Computed values

intermetallic IrIn₂ (space group Fm-3m, No. 225), (110) face, 11.2 Å film
functional: HSE06
remark: doubtful
density of electronic states g(E) within roughly 0.2 eV on either side of the Fermi level: 0.369 states/eV per atom

TaS2 (space group R-3m), Sc substituting for Ta, 1 in 8
functional: rVV10
density of electronic states g(E) within roughly 0.4 eV on either side of the Fermi level: 0.420 states/eV per atom

intermetallic Zr₃CoRuSn₃ (space group P-62c, No. 190)
functional: PET-OMat-S (machine-learned potential)
bulk modulus K: 114 GPa

TiNb4 (space group C2/m), (001) surface, 8.3 Å film
functional: r2SCAN
E_surf: 2.58 J/m²

NbMnPt14 (space group P4/mmm), neutral Pt vacancy (site 2 of 5), 32-atom cell
functional: HISS
density of electronic states g(E) within roughly 0.4 eV on either side of the Fermi level: 0.489 states/eV per atom
spin polarization near the Fermi level: -22.86 %
maximum site-projected spin moment: 4.436 μB

yttrium scandium gallium nitride YSc₆GaN₈ (space group Pmm2, No. 25), substitutional P impurity at the N site (site 4 of 8), 1 in 16
functional: r2SCAN
substitution energy E_sub: 3.58 eV

ordered Sn₀.₁₈₇₅Ge₀.₁₈₇₅Si₀.₆₂₅ (space group Cm, No. 8), neutral vacancy on the Sn sublattice (next to 1 Ge and 3 Si), 32-atom cell
functional: r2SCAN
avg. 1NN radial relaxation around the defect (+ outward, − inward): -0.145 Å
maximum displacement of a host atom from its unrelaxed position: 0.272 Å

intermetallic PdNiIn₃ (space group P-3m1, No. 164), (11-20) face, 4.4 Å film
functional: HSE06
electron work function: 4.35 eV